First-principles data

[PET-OMat-S+D3(BJ) (machine-learned potential)] Mg4Zn2S3Te3 (P3m1), lattice fixed to that of Cd4Zn2S3Te3: c44 = 12.78 GPa, Poisson's ratio (Hill) = 0.302, polycrystalline longitudinal sound velocity = 4.142 km s⁻¹, polycrystalline shear wave velocity = 2.207 km s⁻¹, Θ_D (elastic) = 242.9 K
[DFT-PBEsol] U2PN2 (P-3m1) (remark: doubtful: the cells may be in different spin or electronic states, so their differences needn't come from the stated change): c44 = 122.1 GPa